First-principles data

[RPBE//r2SCAN+rVV10] α-AlF3(01-12) at its fivefold site, reaction Al* + F* + NH3(g) → Al(NH2)* + HF(g) at a top Al atom (originally bonded to 5 F), 1.92 nm² cell (remark: not checked against measurements): reaction energy of the ligand's uptake = 0.59 eV
[HSE06-D3(BJ)//r2SCAN+rVV10] amorphous HfO2 (6.7 F nm⁻²), reaction Hf(NH3)* + NH3(g) → Hf(NH3)2* at a top Hf atom (originally bonded to 5 F and 1 O), 1.19 nm² supercell (remark: not checked against measurements; a state may be metastable; one patch of a glass that a learned potential made; the surface is metastable, as it has a lower form): reaction energy of the ligand's uptake = -0.77 eV
[r2SCAN+rVV10] adsorbate-free In2O3(111) (bixbyite), reaction InCl3* + TMEDA(g) → InCl3(TMEDA)* (TMEDA = tetramethylethylenediamine) at a top In atom (originally bonded to 5 O), 1.78 nm² supercell (remark: not checked against measurements; a state may be metastable; the last uptake includes an O atom's return to its site): reaction energy of the ligand's uptake = -1.83 eV
[HSE06-D3(BJ)//r2SCAN+rVV10] ScF3(100) at its fivefold site, reaction Sc* + F* + H(Me2amd)(g) → Sc(Me2amd)* + HF(g) (Me2amd = N,N'-dimethylacetamidinate) at a top Sc atom (originally bonded to 5 F), 1.62 nm² cell (remark: not checked against measurements): reaction energy of the ligand's uptake = -0.24 eV
[HSE06-D3(BJ)//r2SCAN+rVV10] fluorinated α-Al2O3(0001) with 10.2 F/nm², reaction Al* + F* + Hhfac(g) → Al(hfac)* + HF(g) at a top Al atom (originally bonded to 3 F and 3 O), rebuilt surface geometry, in-plane cell area 1.37 nm² (remark: not checked against measurements; the starting site has a lower form; the surface has many rebuilt forms, and lower ones may exist): reaction energy of the ligand's uptake = -1.07 eV
[RPBE//r2SCAN+rVV10] fluorinated rutile SnO2(110) slab with 9.3 surface F per nm², reaction Sn* + F* + H2(g) → SnH* + HF(g) at a top Sn atom (originally bonded to 5 O and 1 F), 1.29 nm² supercell (remark: not checked against measurements; a state may be metastable; sensitive to the slab's thickness): reaction energy of the ligand's uptake = 0.26 eV
[RPBE//r2SCAN+rVV10] fluorinated β-Ga2O3(010), with 11.6 F per nm², reaction Ga* + F* + HCl(g) → GaCl* + HF(g) at a top Ga atom (originally bonded to 3 F and 2 O), 1.37 nm² cell (remark: not checked against measurements; the surface is metastable, as it has a lower form): reaction energy of the ligand's uptake = -0.22 eV
[RPBE//r2SCAN+rVV10] ZrF4 (β polymorph), (100) surface, reaction Zr(acac)2* + F* + Hacac(g) → Zr(acac)3* + HF(g) at a top Zr atom (originally bonded to 6 F), 1.54 nm² supercell (remark: not checked against measurements; a state may be metastable; crowded by its periodic images): reaction energy of the ligand's uptake = 1.80 eV
[rev-vdW-DF2//r2SCAN+rVV10] LaF3(0001), reaction La(C2H5)2* + F* + Zn(C2H5)2(g) → La(C2H5)3* + ZnF(C2H5)(g) at a top La atom (originally bonded to 9 F), 1.33 nm² cell (remark: not checked against measurements; a state may be metastable): reaction energy of the ligand's uptake = 3.00 eV
[ωB97M-V//r2SCAN+rVV10] GaF3(01-12) at its fivefold site, reaction Ga(OCH3)2* + F* + Si(CH3)3(OCH3)(g) → Ga(OCH3)3* + SiF(CH3)3(g) at a top Ga atom (originally bonded to 5 F), 2.01 nm² supercell (remark: not checked against measurements; a state may be metastable): reaction energy of the ligand's uptake = -0.01 eV
[RPBE//r2SCAN+rVV10] YF3 (010) surface, reaction Y(hfac)* + F* + Hhfac(g) → Y(hfac)2* + HF(g) at a top Y atom (originally bonded to 8 F), 1.66 nm² supercell (remark: not checked against measurements; a state may be metastable): reaction energy of the ligand's uptake = 1.36 eV
[rev-vdW-DF2//r2SCAN+rVV10] unmodified (-111) face of monoclinic-phase HfO2, reaction Hf(acac)* + Hacac(g) → Hf(acac)2* + H* (on O) at a top Hf atom (originally bonded to 6 O), 1.31 nm² supercell (remark: not checked against measurements; a state may be metastable; crowded by its periodic images): reaction energy of the ligand's uptake = -1.90 eV
[RPBE//r2SCAN+rVV10] SnF4(001), reaction Sn* + F* + Hhfac(g) → Sn(hfac)* + HF(g) at a top Sn atom (originally bonded to 6 F), 1.65 nm² cell (remark: not checked against measurements): reaction energy of the ligand's uptake = 1.02 eV
[r2SCAN+rVV10] ZnF2(110), reaction Zn(CH3)* + F* + CH4(g) → Zn(CH3)2* + HF(g) at a top Zn atom (originally bonded to 5 F), 1.65 nm² cell (remark: not checked against measurements; a state may be metastable): reaction energy of the ligand's uptake = 2.95 eV
[rev-vdW-DF2//r2SCAN+rVV10] β-ZrF4(100) plus one ZrF4 formula unit, reaction Zr(C2H5)2* + F* + Zn(C2H5)2(g) → Zr(C2H5)3* + ZnF(C2H5)(g) at the added Zr atom (originally bonded to 6 F), 1.54 nm² supercell (remark: not checked against measurements): reaction energy of the ligand's uptake = 1.70 eV
[rev-vdW-DF2//r2SCAN+rVV10] TiO2 (rutile, P4₂/mnm, clean (110) surface), reaction Ti(acac)* + Hacac(g) → Ti(acac)2* + H* (on O) at a top Ti atom (originally bonded to 5 O), 1.15 nm² supercell (remark: not checked against measurements; a state may be metastable; crowded by its periodic images; sensitive to the slab's thickness): reaction energy of the ligand's uptake = -0.16 eV